At the DFT (r2SCAN) level, hexagonal CoPb (space group P6/mmm) shows a ΔEf of 0.4 eV/atom.